Q: What does ωB97M-V//ωB97X-D3(BJ) give for the gas-phase dissociation RuCpMe(CO)⁻ → RuCp(CO)⁻ + CH3 (remark: not checked against measurements)?
A: The dissociation energy at 0 K is 2.71 eV.

Task: estimate the ωB97M-V//ωB97X-D3(BJ) result for the gas-phase dissociation SiH3(SMe)⁻ (in loosely held pieces) → SiH3⁻ + SMe (remark: not checked against measurements; the ion is at best metastable).
Answer: dissociation energy at 0 K 2.06 eV

Q: What does ωB97M-V//ωB97X-D3(BJ) give for the gas-phase dissociation TaCl4(StBu)⁻ → TaCl4 + StBu⁻ (remark: not checked against measurements)?
A: The dissociation energy at 0 K is 3.22 eV.

Task: estimate the ωB97M-V//ωB97X-D3(BJ) result for the unimolecular decomposition MoO2(OH)2⁻ → O⁻ + MoO(OH)2 in vacuum (remark: not checked against measurements; unsure, as CCSD(T) disagrees; a ground state's spin is unsure).
Answer: dissociation energy at 0 K 6.40 eV